First-principles data

DFT (r2SCAN) predicts that hexagonal LaIrSn (P-62m) has an electrons per atom (filled shells, Sn 5s) of 1.3, a band centre from the Fermi level (filled shells, Sn 5s) of -7.62 eV, an electrons per atom (filled shells, Sn 5p) of 2.7 and a band centre from the Fermi level (filled shells, Sn 5p) of -2.93 eV.